DFT (PBEsol) predicts that La2ZnO2 (I4/mmm) has an electronic density of states near the Fermi level (within about 0.4 eV) of 0.573 states/eV per atom.
hybrid DFT (HSE06) predicts that IrPt3(100) (P4/nmm) (6.9 Å slab) has an electronic density of states near the Fermi level (within about 0.2 eV) of 0.984 states/eV per atom.
DFT (r2SCAN) gives TiTa5NiPt (Pmm2) a volume per atom of 16 Å³ per atom.
AM05 predicts that CaAuP(11-20) (P63/mmc) (8.5 Å slab) has a theoretical band gap of 1.1 eV.
HSEsol predicts that a slab cut parallel to the (110) plane of Pd5Sn (approx. thickness: 9 Å, orientation: {111} (parent cubic basis)) has an electronic density of states near the Fermi level (within about 0.2 eV) of 0.395 states/eV per atom.
DFT (r2SCAN) predicts that the neutral Zn_Au defect (12-fold site) in LaAu9Zn3 (P-1) (26 atoms per supercell) has an avg. 1NN radial relaxation around the defect (+ outward, − inward) of -0.050 angstrom and a greatest distance moved by any host atom of 0.304 angstrom.
DFT-LDA gives In4PAs3(010) (Cm) (10.7 Å slab) a theoretical band gap of 0.7 eV.
hybrid DFT (HSE06) predicts that CsPS3 (Immm) has a theoretical max. energy gap near EF of 3.043 eV and a theoretical gap between the highest occupied and lowest unoccupied levels of 3.043 eV.
PET-OMat-S (machine-learned potential) predicts that NbFeGe (Pnma) has an enthalpy of formation of -0.4 eV atom⁻¹.
LDA+U predicts that UPbO4 (Pbcm) has a theoretical max. energy gap near EF of 2.328 eV and a theoretical gap between the highest occupied and lowest unoccupied levels of 2.328 eV.
vdW-DF2 gives RbKNaCuF6 (F-43m) a K0 of 47 GPa.
DFT (r2SCAN) predicts that the Pd_Al defect in Nb2AlC MAX phase (P63/mmc) (on 1 of 8 sublattice sites) has a cell length a of 3.112 angstrom, a c-axis length of 13.95 angstrom, a mean dopant–neighbour distance over the 12 closest atoms of 3.001 angstrom and a ΔV_atom/V_atom of 0.426 %.